{"compound": "gaseous CaF", "system": "name: calcium monofluoride", "method": "ωB97X-D3(BJ)", "Ca-F distance [Å]": 1.967}
{"compound": "cristobalite-like germanium(IV) selenide", "space_group": "I-42d, #122", "system": "vanadium substitutional on Ge", "method": "r2SCAN+rVV10 with HSE06 band edges", "remark": "this method missed its lab check on levels", "zero phonon line (hole capture at charge -1) [eV]": 1.33, "relaxation energy (hole capture at charge -1) [eV]": 0.26, "mean phonon energy (hole capture at charge -1) [meV]": 24, "lower bound on the Huang Rhys factor (hole capture at charge -1)": 10.7, "classical barrier to nonradiative capture (hole capture at charge -1) [eV]": 1.13, "emission width at 300 K (hole capture at charge -1) [eV]": 0.28}
{"compound": "the gas-phase reaction Ru(EtCp)(dmpd) + SiH(NH2)3 → RuH(dmpd) + Si(NH2)3(cyclo[C(CH2CH3)CHCHCHCH])", "system": "second reactant: a molecular model of a hydride on nitride; surface modeled: silicon nitride; dmpd: 2,4-dimethylpentadienyl", "method": "ωB97X-D3(BJ)", "remark": "another of the model's groups binds in the highest saddle, which may lie too low", "activation entropy at 298 K and 1 bar (from separated reactants, singlet path) [J/(mol K)]": -221.4, "zero-point contribution to the activation enthalpy (from separated reactants, singlet path) [kJ/mol]": 9.0}
{"compound": "pair of neutral Rh and Cs atoms in vacuum", "system": "lowest state found, E(AB) − E(A) − E(B)", "method": "scalar-relativistic Hartree-Fock", "remark": "not checked against measurements", "interaction energy (0.35 Å apart) [eV]": 9140.8, "interaction energy (0.4 Å apart) [eV]": 6337.2, "interaction energy (0.45 Å apart) [eV]": 4591.2, "interaction energy (0.5 Å apart) [eV]": 3412.7, "interaction energy (0.6 Å apart) [eV]": 1941.5, "interaction energy (0.7 Å apart) [eV]": 1128.7}
{"compound": "bare W(110)", "system": "reaction AlMe3 → AlMe2* + Me* (AlMe3 = trimethylaluminium) at a full inhibitor layer of aniline (bound by aniline → C6H6N* + ½ H2; 2.0 per nm²), less one molecule per cell,, 1.48 nm² cell", "method": "rev-vdW-DF2//r2SCAN+rVV10", "remark": "not checked against measurements", "transition-state energy (relative to the separated reactants) [eV]": -1.73, "activation barrier (from the adsorbed state) [eV]": 0.15, "reaction energy (from the separated reactants to the adsorbed products) [eV]": -2.38}
{"compound": "surface decomposition of SiHBr2* to SiBr2* + H* on the Si termination of tetragonal-phase MoSi2(112)", "method": "harmonic transition-state theory on rev-vdW-DF2", "remark": "this method missed its lab check on barriers", "log10 of the forward rate constant in s⁻¹ (200 °C)": 6.8, "log10 of the forward rate constant in s⁻¹ (300 °C)": 7.8, "log10 of the forward rate constant in s⁻¹ (400 °C)": 8.5, "log10 of the backward rate constant in s⁻¹ (300 °C, per site at unit coverages)": 5.2}
{"compound": "free-standing slab model of the (110) surface of polar orthorhombic Pmn2_1 HfO2 containing 5 cation layers", "system": "Miller indices referred to a 3.4 × 5.1 × 3.8 Å cell, 4 H2O adsorbed per 47 Å² surface cell on each side", "method": "r2SCAN+rVV10", "remark": "not checked against measurements", "mean bond length of OH bound to 2 cations (at the surface) [Å]": 2.16, "mean Bader charge of OH bound to 2 cations (at the surface) [e]": -0.70, "mean bond length of H2O bound to 1 cation (at the surface) [Å]": 2.31, "mean Bader charge of H2O bound to 1 cation (at the surface) [e]": 0.00}
{"compound": "gas-phase dissociation Mo(NtBu)(NH2) → Mo(NH2) + NtBu", "method": "PBE0-D3(BJ)//ωB97X-D3(BJ)", "remark": "not checked against measurements; a structure keeps a stray imaginary mode", "bond dissociation energy at 0 K [eV]": 4.52}
{"compound": "gas-phase dissociative ionization e⁻ + ZnEtCl → ZnEt + Cl⁺ + 2 e⁻", "method": "CCSD(T)//ωB97X-D3(BJ)", "remark": "not checked against measurements", "thermochemical threshold energy at 0 K [eV]": 17.60}
{"compound": "bare m-ZrO2(-111) surface", "system": "Hf atom (bonded to 4 Cl, and to 2 O of the surface) of intact adsorbed HfCl4, coverage 0.75 × 10¹⁴ cm⁻²", "method": "r2SCAN ΔSCF on r2SCAN+rVV10 geometries", "remark": "its lab check passed, but had no case like this; partly dissociated, with a bond stretched by over 18%; its calibration, in a metal, may not carry over; less sure for a transition metal in a compound", "core-level Hf 4f7/2 binding energy (from the vacuum level of the adsorbate-free surface, calibrated to one measured line) [eV]": 22.10}
{"compound": "hafnium zirconate (HfZrO4)", "space_group": "Pc, #7", "system": "Br at an interstitial site (Br_i), ordered alloy, lowest-energy configuration along the migration path", "method": "PBEsol", "remark": "a rival form or path lies close; not checked against measurements", "lowest principal value of the elastic dipole (positive if it expands the crystal) (charge +1, Fermi level at the valence band top) [eV]": 13.5, "middle principal value of the elastic dipole (positive if it expands the crystal) (charge +1, Fermi level at the valence band top) [eV]": 26.1, "highest principal value of the elastic dipole (positive if it expands the crystal) (charge +1, Fermi level at the valence band top) [eV]": 30.1}
{"compound": "encounter complex in the gas-phase formation of SiF(OH)(OSiH3)2 from HF and Si(O)(OSiH3)2", "system": "singlet; second reactant: a molecular model of a silanone, which is an Si=O; surface modeled: silica", "method": "PW6B95-D3(BJ)//ωB97X-D3(BJ)", "remark": "not checked against measurements", "enthalpy at 298 K relative to the separated reactants [kJ/mol]": -55.1}